r2SCAN run on AlFe in Pm-3m, tensile axis ∥ [100], all other σ_ij = 0 (remark: a lower, probably false magnetic state was set aside; run without spin, though a magnetic state lies lower at the highest stress; past the first instability in r2SCAN) finished: minimum Fe–Fe distance at maximum stress among atoms that are neighbors in the unstrained crystal = 2.7 Å, length of the longest original Fe–Fe bond at the stress maximum = 3.34 Å, minimum Al–Al distance at maximum stress among atoms that are neighbors in the unstrained crystal = 2.7 Å, length of the longest original Al–Al bond at the stress maximum = 3.34 Å, minimum Fe–Al distance at maximum stress among atoms that are neighbors in the unstrained crystal = 2.54 Å, largest separation of initially neighbouring iron and aluminum atoms at the highest stress reached = 2.54 Å